Calculated properties

## gas-phase reaction SiEt4 + NH3 → SiEt3(NH2) + C2H6
ωB97M(2)//PBE0-D3(BJ) results
reaction enthalpy at 298 K: -58.8 kJ/mol

## gas-phase reaction Al(CH3CH(CH3)O)(CH3)2 → Al(CH3CH(CH3)O)(CH3) + CH3
CCSD(T)//PBE0-D3(BJ) results
remark: not checked against measurements
reaction enthalpy at 298 K: 344.6 kJ/mol

## gas-phase reaction Co(dmap)3 + H2O → Co(OH)(dmap)2 + Hdmap, dmap: 1-dimethylamino-2-propoxo
PBE0-D3(BJ) results
remark: not checked against measurements; a ground state's spin is unsure
reaction enthalpy at 298 K: 3.4 kJ/mol
reaction entropy at 298 K and 1 bar: 52 J/(mol K)

## gas-phase reaction Nb(OMe)5 + H2O → Nb(OH)(OMe)4 + MeOH
r2SCAN-D4//PBE0-D3(BJ) results
remark: not checked against measurements
reaction enthalpy at 298 K: 5.0 kJ/mol